compound; space group; theory; average volume per atom [Å^3/atom]
monoclinic Cs₂NH₅; Cm, no. 8; DFT (r2SCAN); 21
trigonal NdAlSi₂; P3̄m1, no. 164; hybrid DFT (HSE06); 21
tetragonal HfPdCu; P4/mmm, no. 123; WC; 16
monoclinic Ti₅Pt; P2/m, no. 10; PET-OMAD-S (machine-learned potential); 16